Computed values

We ran PBEsol+DMFT on Ti6Co5Cu (Immm) and found that its calculated band-gap energy is 0.00 eV.